Simulation summary

HISS gives a threefold-coordinated Si atom with one dangling bond and three C neighbours, near the interface between SiO₂ and 4H-SiC(11̄00) (0.2 Å into the 4H-SiC from interface 1, total charge 0, reaction: Si• + HF → Si-F + H) (remark: one path at one site in one model; the released atom ends up bonded, not free; the products have a lower arrangement; not checked against measurements) a ΔE_rxn of 0.13 eV.